Relaxed structures from a DFT study of a Si dangling bond (backed by two O and one Si) near the interface of SiO2 on Si(110)

They can include metastable forms and reference structures, such as a clean host or a free molecule. Learned potentials proposed many of the starting structures, and made any amorphous part.

A reaction's end (H9NO73Si152), relaxed in r2SCAN:
235
Lattice="10.8886 0 0 0 11.5491 0 -0.1241 0.8352 31.0585" pbc="T T T"
Si 1.503 4.069 0.527
Si 1.493 0.292 0.598
Si 7.916 2.134 0.616
Si 1.427 7.873 0.638
Si 2.85 6.016 0.671
Si 7.945 6.059 0.654
Si 2.715 9.844 0.684
Si 6.611 0.189 0.813
Si 2.893 2.178 0.756
Si 6.661 4.107 0.84
Si 8.057 9.909 0.794
Si 6.676 8.016 0.851
Si 9.492 2.178 2.419
Si 0.015 4.094 2.424
Si 9.511 6.021 2.447
Si 0.003 0.277 2.475
Si 10.873 7.94 2.518
Si 9.53 9.89 2.604
Si 5.334 0.229 2.744
Si 4.058 6.022 2.685
Si 3.98 9.865 2.675
Si 4.04 2.186 2.774
Si 5.386 4.099 2.769
Si 5.369 7.976 2.764
Si 8.174 2.178 4.434
Si 8.177 6.026 4.449
Si 1.283 0.265 4.489
Si 1.278 4.11 4.459
Si 2.642 6.028 4.541
Si 1.287 7.949 4.499
Si 8.171 9.883 4.539
Si 6.807 0.254 4.556
Si 2.625 2.188 4.602
Si 6.826 4.103 4.58
Si 6.818 7.954 4.585
Si 2.625 9.881 4.561
Si 10.846 0.261 6.438
Si 9.49 2.182 6.401
Si 10.84 4.113 6.409
Si 4.05 6.029 6.441
Si 9.487 6.037 6.416
Si 10.846 7.956 6.438
Si 4.047 9.885 6.45
Si 5.415 0.263 6.458
Si 4.048 2.189 6.476
Si 5.423 4.109 6.47
Si 5.416 7.957 6.477
Si 9.497 9.884 6.471
Si 8.128 2.188 8.335
Si 1.329 4.115 8.336
Si 8.123 6.041 8.348
Si 1.339 7.96 8.347
Si 1.337 0.263 8.361
Si 6.765 0.265 8.381
Si 2.692 2.191 8.39
Si 6.769 4.112 8.39
Si 2.698 6.036 8.365
Si 6.762 7.963 8.406
Si 2.699 9.887 8.383
Si 8.123 9.888 8.381
Si 4.046 2.193 10.313
Si 9.499 2.189 10.257
Si -0.036 4.122 10.26
Si 5.411 4.116 10.309
Si 4.054 6.042 10.294
Si 9.494 6.047 10.267
Si -0.022 7.965 10.268
Si 5.414 7.968 10.338
Si 4.052 9.891 10.319
Si 9.503 9.886 10.287
Si -0.029 11.813 10.287
Si 5.408 11.817 10.302
Si 2.669 2.195 12.22
Si 8.14 2.191 12.184
Si 1.323 4.13 12.189
Si 6.785 4.122 12.216
Si 8.144 6.049 12.205
Si 2.691 6.051 12.205
Si 1.328 7.973 12.197
Si 2.692 9.894 12.247
Si 8.153 9.896 12.214
Si 1.323 11.81 12.227
Si 6.785 11.809 12.206
Si 6.784 7.98 12.264
Si 4.069 2.185 14.107
Si 9.52 2.192 14.09
Si -0.029 4.125 14.116
Si 5.409 4.116 14.126
Si 4.077 6.068 14.114
Si 9.496 6.064 14.13
Si -0.018 7.976 14.122
Si 9.495 9.885 14.147
Si 5.413 11.824 14.117
Si 5.411 7.992 14.197
Si 4.035 9.906 14.199
Si -0.025 11.814 14.164
Si 1.473 4.109 15.937
Si 8.205 2.202 16.022
Si 6.788 4.107 16.026
Si 2.689 6.093 15.992
Si 8.092 6.055 16.028
Si 8.072 9.897 16.032
Si 6.789 11.851 16.02
Si 2.789 2.17 16.063
Si 1.248 7.976 16.091
Si 2.649 9.879 16.135
Si 1.337 11.855 16.108
Si 6.703 7.98 16.182
Si 0.166 4.222 17.817
Si 9.583 6.048 17.814
Si 9.646 2.349 17.916
Si 3.993 5.998 17.936
Si 9.483 9.893 17.867
Si 4.157 2.192 18.008
Si 5.464 4.15 17.977
Si -0.063 11.803 18.029
Si 5.461 11.781 17.953
Si 5.259 7.937 18.137
Si -0.015 7.988 18.052
Si 3.976 9.977 18.113
O 8.623 2.84 19.131
H 3.246 2.185 19.195
O 8.719 5.619 19.211
O 0.979 4.339 19.278
O 6.426 4.264 19.327
O 3.084 5.958 19.319
O 8.585 10.022 19.312
O 6.438 11.623 19.288
O 0.789 11.509 19.427
O 3.161 10.344 19.524
O 6.029 7.637 19.606
Si 8.001 4.231 19.684
Si 1.913 5.29 20.185
H 9.588 8.754 20.231
Si 7.46 10.786 20.194
Si 1.808 10.664 20.351
H 9.271 7.23 20.775
O 1.046 6.463 20.898
O 1.249 9.228 20.857
N 9.728 8.112 21.022
Si 6.05 8.164 21.12
O 6.75 9.626 21.096
O 8.118 11.828 21.249
O 8.245 4.17 21.267
O 2.543 4.423 21.386
Si 0.61 7.897 21.44
O 1.964 11.5 21.721
O 4.576 8.297 21.794
H 9.236 8.545 21.812
O 6.861 7.152 22.142
O 4.994 3.969 22.338
O 3.181 2.069 22.405
Si 3.399 3.666 22.49
Si 7.738 0.801 22.731
O 6.632 1.971 22.744
Si 8.708 4.564 22.735
Si 2.116 0.985 22.944
O 9.095 6.15 22.86
H 0.649 7.89 22.9
O 9.983 3.72 23.216
O 0.752 1.722 23.417
Si 6.092 3.355 23.369
Si 7.938 7.177 23.371
Si 4.392 8.364 23.405
O 9.078 1.259 23.483
O 8.343 8.766 23.491
O 7.07 11.137 23.536
O 7.38 4.303 23.638
O 3.129 9.27 23.789
Si 10.232 2.285 23.937
O 2.952 4.07 24.007
O 4.089 6.871 23.976
O 5.764 8.954 24.055
Si 7.191 9.705 24.212
O 2.679 11.766 24.258
O 0.738 10.119 24.66
O 5.324 3.199 24.798
Si 2.344 10.277 24.794
O 7.701 6.774 24.924
H 0.27 9.35 24.994
Si 3.889 3.772 25.307
O 10.101 2.507 25.544
Si 3.582 6.667 25.511
O 1.971 6.89 25.611
O 7.573 9.921 25.762
O 10.246 7.129 25.873
O 9.062 4.848 26.13
O 4.019 5.208 26.058
Si 8.778 6.436 26.107
O 3.221 2.669 26.261
O 2.836 10.013 26.316
H 6.625 12.239 26.284
O 4.321 7.823 26.352
Si 9.448 3.394 26.733
Si 0.767 6.992 26.685
Si 6.74 10.875 26.799
O 5.289 10.231 26.981
Si 4.041 9.242 27.078
O 8.109 2.76 27.393
O 1.357 1.283 27.548
O 8.155 7.025 27.464
O 0.977 8.286 27.616
Si 2.63 2.261 27.699
O 0.813 5.731 27.662
O 10.465 3.531 27.987
O 7.464 10.865 28.24
O 9.854 12.005 28.333
O 2.163 3.615 28.464
O 9.671 9.405 28.476
O 3.728 1.467 28.586
Si 0.77 4.427 28.598
O 3.823 8.845 28.63
O 7.376 4.924 28.688
Si 0.534 12.097 28.728
O 5.907 2.824 28.832
Si 7.434 3.325 28.76
Si 7.405 6.521 28.8
O 5.893 7.109 28.85
Si 0.348 9.152 28.817
O 1.105 10.584 28.878
Si 8.924 10.787 28.881
Si 4.743 7.95 29.632
Si 4.784 2.036 29.673
O 8.286 2.88 30.076
O 0.539 4.83 30.143
O 8.28 6.952 30.102
O 0.674 1.304 30.152
O 0.487 8.464 30.267
O 3.753 6.944 30.424
O 5.509 0.87 30.524
O 8.854 10.858 30.486
O 5.5 8.961 30.634
H 3.529 10.688 30.597
O 3.98 3.013 30.679
H 5.589 5.008 30.756

A reaction's end (H9NO73Si152), relaxed in r2SCAN:
235
Lattice="10.8886 0 0 0 11.5491 0 -0.1241 0.8352 31.0585" pbc="T T T"
Si 1.515 4.088 0.527
Si 1.5 0.311 0.602
Si 7.926 2.15 0.614
Si 7.96 6.076 0.627
Si 2.861 6.037 0.668
Si 1.434 7.892 0.656
Si 2.723 9.862 0.686
Si 6.625 0.203 0.822
Si 2.905 2.195 0.756
Si 6.674 4.126 0.833
Si 6.687 8.028 0.844
Si 8.067 9.921 0.799
Si 9.504 2.193 2.418
Si 0.028 4.109 2.425
Si 9.521 6.035 2.435
Si 0.014 0.292 2.48
Si -0.004 7.953 2.537
Si 9.543 9.902 2.609
Si 4.069 6.035 2.683
Si 3.993 9.878 2.675
Si 5.345 0.244 2.751
Si 4.053 2.202 2.775
Si 5.401 4.114 2.766
Si 5.382 7.988 2.761
Si 8.186 2.19 4.433
Si 8.19 6.037 4.441
Si 1.297 0.276 4.49
Si 1.29 4.121 4.46
Si 2.656 6.038 4.542
Si 1.301 7.959 4.513
Si 8.182 9.894 4.542
Si 6.819 0.265 4.561
Si 2.638 2.201 4.603
Si 6.838 4.116 4.579
Si 6.83 7.965 4.582
Si 2.639 9.892 4.563
Si 10.858 0.27 6.437
Si 9.502 2.191 6.4
Si 10.852 4.122 6.408
Si 4.062 6.038 6.442
Si 9.5 6.046 6.41
Si 5.428 0.272 6.462
Si 4.061 2.199 6.475
Si 5.437 4.118 6.47
Si 5.428 7.965 6.475
Si 10.858 7.964 6.451
Si 4.06 9.894 6.451
Si 9.51 9.893 6.473
Si 8.141 2.195 8.335
Si 1.341 4.121 8.334
Si 8.137 6.048 8.342
Si 1.35 0.27 8.357
Si 6.779 0.271 8.385
Si 2.705 2.198 8.388
Si 6.783 4.12 8.389
Si 2.71 6.042 8.366
Si 1.352 7.967 8.364
Si 6.775 7.97 8.403
Si 2.712 9.894 8.385
Si 8.136 9.894 8.382
Si 4.061 2.197 10.309
Si 9.511 2.193 10.256
Si -0.022 4.125 10.257
Si 5.424 4.121 10.308
Si 4.066 6.046 10.294
Si 9.508 6.052 10.259
Si -0.009 7.971 10.288
Si 5.425 7.973 10.333
Si 4.064 9.895 10.321
Si 9.516 9.892 10.288
Si -0.015 11.818 10.282
Si 5.421 11.821 10.307
Si 2.687 2.197 12.215
Si 8.151 2.193 12.182
Si 1.337 4.131 12.184
Si 6.797 4.124 12.216
Si 2.706 6.051 12.209
Si 8.153 6.054 12.188
Si 1.345 7.975 12.224
Si 8.164 9.896 12.212
Si 1.339 11.813 12.218
Si 6.796 11.811 12.214
Si 6.793 7.983 12.258
Si 2.708 9.898 12.252
Si 4.081 2.183 14.106
Si 9.53 2.189 14.087
Si -0.022 4.124 14.103
Si 5.423 4.113 14.128
Si 4.093 6.068 14.115
Si 9.508 6.061 14.107
Si 9.508 9.891 14.144
Si -0.012 11.814 14.148
Si 5.431 11.823 14.131
Si -0.011 7.977 14.153
Si 5.43 7.993 14.197
Si 4.052 9.904 14.204
Si 1.466 4.11 15.927
Si 2.776 2.171 16.041
Si 8.221 2.196 16.022
Si 6.802 4.093 16.029
Si 2.723 6.07 16.008
Si 8.093 6.05 15.985
Si 8.089 9.905 16.027
Si 6.792 11.853 16.048
Si 1.31 7.974 16.108
Si 1.338 11.849 16.089
Si 6.721 7.985 16.183
Si 2.685 9.898 16.156
Si 0.191 4.183 17.833
Si 9.534 5.943 17.802
Si 9.645 2.332 17.925
Si 4.044 5.981 17.942
Si 9.43 9.98 17.922
Si 4.119 2.194 17.985
Si 5.472 4.111 17.975
Si 10.718 7.978 17.966
Si -0.029 11.828 18.028
Si 5.447 11.808 17.982
Si 4.002 9.97 18.148
Si 5.298 7.933 18.151
O 8.635 5.523 19.142
H 3.22 2.204 19.179
O 8.626 2.772 19.154
O 1.038 4.294 19.26
O 3.131 5.911 19.308
O 8.503 10.158 19.292
O 6.384 11.752 19.342
O 6.393 4.145 19.351
O 0.873 11.605 19.392
O 3.148 10.288 19.538
O 6.097 7.644 19.589
Si 7.968 4.148 19.711
Si 1.922 5.302 20.179
Si 0.323 7.916 20.235
Si 7.401 10.877 20.232
Si 1.782 10.656 20.346
H 9.069 7.159 20.628
O 1.03 6.535 20.712
H 9.149 8.801 20.718
O 1.075 9.258 20.738
N 9.646 7.943 20.912
Si 6.115 8.171 21.115
O 6.671 9.693 21.062
O 8.233 4.155 21.279
O 8.082 11.876 21.301
O 2.497 4.509 21.451
O 1.966 11.443 21.735
O 4.638 8.206 21.79
O 7.01 7.204 22.083
O 3.078 2.097 22.366
O 4.946 3.96 22.362
Si 3.347 3.683 22.521
Si 7.687 0.797 22.801
O 6.601 1.984 22.78
Si 8.703 4.55 22.756
Si 2.089 0.958 22.945
O 9.187 6.09 22.875
O 9.944 3.638 23.206
H 0.432 7.367 23.237
Si 8.141 7.273 23.27
H 1.123 7.634 23.282
O 0.701 1.635 23.434
Si 6.066 3.374 23.392
Si 4.445 8.317 23.398
O 8.418 8.873 23.471
O 9.019 1.208 23.592
O 7.355 4.32 23.64
O 6.979 11.133 23.562
O 3.195 9.259 23.753
Si 10.2 2.233 23.97
O 2.923 4.054 24.05
O 4.109 6.844 24
O 5.812 8.899 24.05
Si 7.216 9.695 24.218
O 2.718 11.766 24.246
H 0.416 9.236 24.31
O 0.789 10.064 24.623
Si 2.389 10.256 24.748
O 5.311 3.216 24.826
O 7.823 6.857 24.834
Si 3.879 3.78 25.341
Si 3.619 6.679 25.542
O 10.121 2.513 25.571
O 2.019 6.933 25.659
O 7.582 9.93 25.773
O 10.289 7.134 25.91
O 9.062 4.867 26.106
O 4.021 5.211 26.096
Si 8.806 6.466 26.063
H 6.666 0.716 26.294
O 3.223 2.675 26.3
O 2.86 10.008 26.282
O 4.382 7.835 26.363
Si 9.455 3.426 26.73
Si 0.803 7.024 26.715
Si 6.756 10.895 26.796
O 5.293 10.277 26.978
Si 4.065 9.263 27.062
O 8.117 2.785 27.394
O 8.133 7.024 27.42
O 1.355 1.289 27.572
Si 2.628 2.264 27.73
O 0.87 5.747 27.68
O 1.009 8.294 27.679
O 10.463 3.573 27.993
O 7.462 10.87 28.251
O 9.85 12.016 28.345
O 2.16 3.609 28.51
O 9.673 9.411 28.493
O 3.726 1.467 28.619
Si 0.779 4.449 28.609
O 3.841 8.875 28.621
O 7.369 4.939 28.703
Si 0.526 12.108 28.747
O 5.917 2.824 28.839
Si 7.441 3.34 28.759
Si 7.411 6.538 28.772
Si 0.347 9.166 28.846
O 5.902 7.128 28.853
O 1.099 10.601 28.923
Si 8.923 10.793 28.885
Si 4.751 7.977 29.622
Si 4.796 2.042 29.684
O 8.293 2.894 30.078
O 8.291 6.973 30.076
O 0.66 1.324 30.172
O 0.537 4.851 30.158
O 0.465 8.49 30.308
O 3.759 6.975 30.422
O 5.52 0.878 30.541
O 8.86 10.872 30.493
O 5.506 8.982 30.636
H 3.538 10.698 30.602
O 4.004 3.026 30.696
H 5.589 5.022 30.761

A reaction's end (H9NO73Si152), relaxed in HSE06:
235
Lattice="10.8886 0 0 0 11.5491 0 -0.1241 0.8352 31.0585" pbc="T T T"
Si 1.519 4.084 0.55
Si 1.51 0.306 0.64
Si 7.93 2.154 0.648
Si 2.861 6.035 0.702
Si 7.958 6.074 0.659
Si 1.439 7.891 0.692
Si 2.729 9.858 0.733
Si 2.91 2.194 0.787
Si 8.059 9.924 0.826
Si 6.623 0.21 0.853
Si 6.676 4.126 0.873
Si 6.685 8.026 0.878
Si 9.508 2.191 2.448
Si 0.03 4.107 2.445
Si 0.016 0.29 2.509
Si 9.524 6.032 2.46
Si -0.004 7.951 2.566
Si 9.545 9.901 2.629
Si 4.073 6.032 2.714
Si 3.999 9.876 2.714
Si 5.348 0.244 2.783
Si 4.059 2.202 2.803
Si 5.404 4.114 2.802
Si 5.383 7.985 2.793
Si 1.301 0.274 4.514
Si 8.191 2.188 4.458
Si 1.294 4.119 4.478
Si 8.196 6.035 4.462
Si 1.305 7.957 4.54
Si 6.827 0.262 4.584
Si 2.641 2.199 4.624
Si 6.846 4.114 4.608
Si 2.658 6.036 4.568
Si 6.837 7.962 4.607
Si 2.641 9.889 4.594
Si 8.188 9.891 4.562
Si 9.51 2.188 6.419
Si 10.858 4.119 6.424
Si 9.508 6.043 6.425
Si -0.025 0.267 6.456
Si 5.434 0.268 6.481
Si 4.07 2.195 6.49
Si 5.442 4.116 6.493
Si 4.069 6.035 6.463
Si -0.024 7.961 6.477
Si 5.434 7.962 6.496
Si 4.067 9.89 6.474
Si 9.518 9.889 6.491
Si 8.148 2.191 8.348
Si 1.351 4.117 8.345
Si 8.145 6.045 8.35
Si 1.358 0.265 8.371
Si 6.789 0.266 8.398
Si 2.713 2.193 8.397
Si 6.792 4.117 8.407
Si 2.717 6.039 8.385
Si 1.36 7.963 8.39
Si 6.785 7.966 8.419
Si 2.719 9.889 8.403
Si 8.146 9.888 8.397
Si 4.073 2.191 10.311
Si 9.521 2.189 10.263
Si -0.012 4.121 10.265
Si 5.432 4.118 10.321
Si 4.077 6.044 10.307
Si 9.521 6.049 10.259
Si 0.004 7.965 10.318
Si 5.434 7.968 10.345
Si 4.074 9.889 10.332
Si 9.527 9.883 10.301
Si -0.008 11.811 10.291
Si 5.432 11.814 10.314
Si 2.698 2.19 12.209
Si 8.154 2.189 12.182
Si 1.357 4.13 12.183
Si 6.806 4.124 12.226
Si 2.723 6.049 12.223
Si 8.163 6.052 12.177
Si 8.175 9.882 12.222
Si 1.353 11.804 12.218
Si 6.81 11.799 12.216
Si 1.359 7.97 12.261
Si 6.8 7.974 12.269
Si 2.723 9.89 12.262
Si 4.105 2.172 14.085
Si 9.559 2.193 14.06
Si -0.008 4.13 14.091
Si 5.433 4.11 14.139
Si 4.092 6.061 14.14
Si 9.526 6.07 14.08
Si 9.523 9.868 14.148
Si -0.011 11.801 14.135
Si 5.448 11.808 14.131
Si 0.02 7.97 14.207
Si 5.437 7.981 14.21
Si 4.061 9.89 14.216
Si 1.477 4.092 15.912
Si 8.109 6.063 15.941
Si 2.776 2.152 15.991
Si 8.273 2.208 15.994
Si 6.836 4.095 16.024
Si 2.701 6.072 16.026
Si 8.112 9.889 16.032
Si 6.868 11.868 16.003
Si 1.353 11.827 16.054
Si 1.258 7.963 16.238
Si 6.72 7.984 16.202
Si 2.669 9.872 16.151
Si 9.539 5.857 17.75
Si 0.202 4.126 17.816
Si 4.124 2.181 17.908
Si 9.682 2.251 17.91
Si 4.046 5.951 17.943
Si 5.519 11.851 17.899
Si 5.481 4.076 17.954
Si 9.428 9.958 17.951
Si 0.017 11.764 17.998
Si 5.222 7.954 18.149
Si 4.058 10.063 18.074
Si 10.602 7.915 18.168
O 8.526 5.281 18.929
H 3.252 2.175 19.118
O 8.634 2.587 19.148
O 1.015 4.294 19.252
O 3.151 5.838 19.316
O 8.501 10.254 19.296
O 6.357 11.778 19.319
O 6.357 3.944 19.358
O 0.91 11.531 19.363
O 3.379 10.65 19.478
Si 7.945 3.964 19.647
H 7.904 7.393 19.567
O 5.908 7.671 19.649
N 8.771 7.607 20.034
Si 1.926 5.259 20.179
Si 7.37 10.923 20.222
Si 1.968 10.715 20.28
Si 0.542 7.984 20.37
H 8.691 8.491 20.507
O 1.652 9.155 20.488
H 8.932 6.879 20.714
O 1.096 6.506 20.77
O 6.647 9.719 21.043
O 8.294 4.106 21.2
Si 5.982 8.247 21.156
O 8.024 11.92 21.306
O 2.452 4.417 21.437
H 10.498 8.334 21.454
O 1.928 11.44 21.722
O 4.519 8.38 21.832
O 6.78 7.239 22.177
O 4.897 3.964 22.35
O 3.081 2.053 22.403
Si 3.314 3.644 22.524
Si 8.669 4.593 22.671
O 9.046 6.182 22.72
Si 7.653 0.844 22.801
O 6.547 2.007 22.802
Si 2.025 0.956 22.935
O 9.914 3.752 23.235
Si 7.966 7.255 23.303
O 0.647 1.7 23.361
Si 6.028 3.413 23.374
Si 4.359 8.4 23.443
O 7.311 4.382 23.535
O 8.313 8.84 23.462
O 8.98 1.31 23.563
O 6.988 11.17 23.579
O 3.095 9.29 23.847
Si 10.172 2.315 23.945
O 2.895 4.036 24.048
O 4.064 6.904 24.006
O 5.728 8.985 24.093
Si 7.163 9.725 24.224
O 2.568 11.777 24.277
O 0.696 10.078 24.743
O 5.31 3.294 24.827
H 0.281 9.218 24.795
Si 2.295 10.284 24.837
O 7.785 6.806 24.86
Si 3.857 3.804 25.339
Si 3.556 6.71 25.536
O 10.113 2.551 25.555
O 1.952 6.948 25.642
O 7.562 9.937 25.771
O 10.251 7.152 25.936
O 9.051 4.874 26.145
O 3.959 5.243 26.079
Si 8.778 6.463 26.098
H 6.633 0.711 26.312
O 3.238 2.687 26.309
O 4.3 7.854 26.385
O 2.837 10.062 26.352
Si 9.459 3.431 26.748
Si 0.77 7.024 26.736
Si 6.746 10.891 26.813
O 5.293 10.258 27.012
Si 4.039 9.28 27.103
O 8.132 2.789 27.429
O 8.104 7.03 27.445
O 1.376 1.291 27.608
Si 2.645 2.275 27.741
O 0.853 5.751 27.694
O 0.986 8.292 27.696
O 10.48 3.572 27.996
O 7.484 10.876 28.246
O 9.872 12.014 28.38
O 2.172 3.625 28.503
O 9.68 9.417 28.534
O 3.748 1.49 28.627
Si 0.789 4.449 28.621
O 7.369 4.942 28.723
O 3.839 8.88 28.659
Si 7.453 3.346 28.793
Si 7.394 6.538 28.804
Si 0.547 12.104 28.779
O 5.934 2.829 28.877
O 5.885 7.121 28.879
Si 0.352 9.168 28.878
O 1.112 10.596 28.943
Si 8.93 10.801 28.909
Si 4.803 2.054 29.712
Si 4.746 7.975 29.655
O 8.301 2.915 30.115
O 8.272 6.97 30.105
O 0.684 1.308 30.205
O 0.559 4.845 30.17
O 0.484 8.495 30.336
O 3.753 6.979 30.456
O 8.832 10.881 30.511
O 5.517 0.891 30.573
H 3.546 10.695 30.65
O 3.997 3.029 30.717
O 5.511 8.97 30.666
H 5.594 5.019 30.8

A reaction's end (H9NO73Si152), relaxed in HSE06:
235
Lattice="10.8886 0 0 0 11.5491 0 -0.1241 0.8352 31.0585" pbc="T T T"
Si 1.52 4.086 0.549
Si 1.511 0.309 0.643
Si 7.929 2.155 0.652
Si 2.863 6.038 0.693
Si 7.96 6.078 0.653
Si 1.439 7.893 0.686
Si 2.729 9.861 0.73
Si 2.91 2.196 0.789
Si 8.059 9.924 0.822
Si 6.623 0.211 0.853
Si 6.677 4.129 0.868
Si 6.684 8.028 0.872
Si 9.508 2.195 2.45
Si 0.03 4.112 2.444
Si 0.015 0.293 2.509
Si 9.523 6.036 2.458
Si -0.005 7.955 2.558
Si 9.544 9.905 2.626
Si 4.073 6.035 2.708
Si 3.998 9.879 2.711
Si 5.347 0.246 2.782
Si 4.061 2.206 2.804
Si 5.406 4.118 2.798
Si 5.382 7.988 2.788
Si 1.3 0.279 4.513
Si 8.19 2.193 4.457
Si 1.292 4.125 4.477
Si 8.195 6.04 4.46
Si 1.303 7.961 4.531
Si 6.826 0.267 4.583
Si 2.639 2.204 4.623
Si 6.845 4.119 4.604
Si 2.657 6.041 4.561
Si 6.836 7.967 4.603
Si 2.639 9.894 4.59
Si 8.186 9.896 4.559
Si 9.508 2.194 6.418
Si 10.855 4.125 6.423
Si 9.505 6.049 6.424
Si 5.431 0.275 6.477
Si 10.861 0.273 6.454
Si 4.066 2.202 6.489
Si 5.439 4.122 6.487
Si 4.067 6.041 6.455
Si 5.432 7.968 6.49
Si 10.862 7.967 6.466
Si 4.066 9.896 6.469
Si 9.515 9.895 6.486
Si 8.145 2.198 8.346
Si 1.348 4.124 8.343
Si 1.356 0.273 8.368
Si 6.784 0.274 8.395
Si 2.71 2.201 8.397
Si 6.788 4.123 8.4
Si 2.715 6.046 8.376
Si 8.14 6.051 8.351
Si 1.358 7.97 8.373
Si 6.78 7.973 8.414
Si 2.717 9.897 8.397
Si 8.14 9.897 8.391
Si 4.067 2.2 10.313
Si 9.518 2.197 10.26
Si -0.017 4.129 10.261
Si 5.428 4.125 10.313
Si 4.073 6.05 10.299
Si 9.515 6.056 10.263
Si -0.005 7.975 10.292
Si 5.431 7.976 10.34
Si 4.071 9.898 10.327
Si 9.522 9.895 10.293
Si -0.011 11.821 10.287
Si 5.426 11.824 10.312
Si 2.69 2.2 12.213
Si 8.156 2.197 12.181
Si 1.344 4.136 12.184
Si 6.804 4.128 12.214
Si 2.712 6.056 12.21
Si 8.159 6.058 12.188
Si 1.352 7.98 12.222
Si 8.17 9.899 12.214
Si 1.346 11.815 12.216
Si 6.804 11.814 12.213
Si 6.801 7.986 12.261
Si 2.714 9.901 12.253
Si 4.088 2.187 14.095
Si 9.54 2.193 14.077
Si -0.015 4.129 14.1
Si 5.427 4.118 14.118
Si 4.101 6.074 14.11
Si 9.516 6.067 14.102
Si -0.005 7.981 14.145
Si 9.514 9.894 14.143
Si -0.006 11.817 14.141
Si 5.437 11.826 14.124
Si 5.437 7.998 14.196
Si 4.059 9.908 14.2
Si 1.479 4.113 15.916
Si 2.787 2.173 16.028
Si 8.23 2.201 16.006
Si 6.814 4.096 16.006
Si 2.73 6.075 15.999
Si 8.095 6.057 15.972
Si 8.094 9.909 16.023
Si 6.802 11.858 16.033
Si 1.317 7.978 16.096
Si 2.688 9.903 16.145
Si 1.348 11.854 16.074
Si 6.723 7.991 16.183
Si 0.201 4.192 17.818
Si 9.537 5.944 17.783
Si 9.658 2.339 17.902
Si 5.49 4.111 17.947
Si 4.058 5.975 17.928
Si 10.716 7.981 17.942
Si 9.438 9.99 17.917
Si 4.137 2.197 17.964
Si -0.018 11.838 18.009
Si 5.459 11.809 17.965
Si 5.292 7.939 18.15
Si 4.003 9.982 18.135
O 8.646 2.773 19.133
O 8.649 5.517 19.124
H 3.243 2.214 19.157
O 1.036 4.31 19.248
O 6.412 4.139 19.318
O 3.158 5.873 19.296
O 8.531 10.176 19.296
O 6.395 11.738 19.32
O 0.883 11.629 19.371
O 3.157 10.322 19.522
O 6.074 7.655 19.593
Si 7.982 4.144 19.688
Si 1.934 5.303 20.165
Si 0.345 7.924 20.201
Si 7.411 10.881 20.223
Si 1.786 10.678 20.325
O 1.071 6.559 20.683
H 9.113 7.148 20.654
H 9.174 8.794 20.711
O 1.088 9.272 20.686
N 9.683 7.945 20.903
O 6.688 9.692 21.047
Si 6.117 8.181 21.118
O 8.238 4.144 21.256
O 8.066 11.888 21.299
O 2.481 4.513 21.449
O 1.939 11.443 21.728
O 4.649 8.228 21.806
O 7.008 7.213 22.083
O 3.027 2.099 22.352
O 4.918 3.933 22.353
Si 3.32 3.675 22.516
Si 8.68 4.541 22.739
Si 7.668 0.789 22.802
O 6.575 1.967 22.794
Si 2.053 0.956 22.94
O 9.161 6.078 22.861
H 0.374 7.61 23.081
O 9.91 3.627 23.212
Si 8.13 7.262 23.28
O 0.664 1.621 23.436
Si 6.04 3.363 23.384
Si 4.455 8.33 23.412
H 0.961 7.465 23.514
O 8.422 8.856 23.478
O 6.972 11.111 23.549
O 8.99 1.202 23.604
O 7.323 4.318 23.606
O 3.228 9.294 23.769
Si 10.17 2.227 23.978
O 2.908 4.044 24.047
O 4.087 6.863 24.006
O 5.831 8.877 24.07
H 0.485 9.23 24.24
Si 7.227 9.686 24.222
O 2.696 11.781 24.241
O 0.816 10.024 24.663
O 5.296 3.222 24.822
O 7.831 6.845 24.844
Si 2.407 10.272 24.764
Si 3.865 3.782 25.338
Si 3.597 6.685 25.545
O 10.098 2.513 25.578
O 1.997 6.933 25.664
O 7.603 9.944 25.766
O 10.279 7.116 25.959
O 9.039 4.859 26.126
O 4.003 5.216 26.082
Si 8.796 6.457 26.087
H 6.655 0.712 26.297
O 3.218 2.683 26.307
O 2.897 10.042 26.294
O 4.355 7.832 26.377
Si 9.454 3.428 26.749
Si 0.8 7.03 26.743
Si 6.776 10.893 26.798
O 5.33 10.246 26.995
Si 4.079 9.265 27.077
O 8.135 2.786 27.443
O 8.111 7.016 27.437
O 1.376 1.29 27.612
Si 2.643 2.274 27.745
O 0.898 5.769 27.722
O 1.013 8.307 27.694
O 10.485 3.594 27.987
O 7.495 10.883 28.241
O 9.877 12.017 28.387
O 2.174 3.618 28.518
O 9.691 9.418 28.532
O 3.754 1.491 28.626
Si 0.797 4.457 28.624
O 3.858 8.88 28.636
O 7.379 4.941 28.742
Si 7.458 3.346 28.803
Si 7.405 6.537 28.799
Si 0.551 12.106 28.785
O 5.938 2.834 28.888
O 5.896 7.118 28.882
Si 0.364 9.171 28.872
Si 8.938 10.8 28.908
O 1.12 10.601 28.954
Si 4.752 7.978 29.644
Si 4.804 2.054 29.713
O 8.307 2.91 30.124
O 8.281 6.978 30.103
O 0.685 1.314 30.211
O 0.555 4.838 30.177
O 0.488 8.495 30.331
O 3.752 6.987 30.446
O 8.834 10.875 30.511
O 5.517 0.89 30.576
H 3.547 10.698 30.648
O 3.998 3.026 30.721
O 5.51 8.974 30.662
H 5.589 5.019 30.8
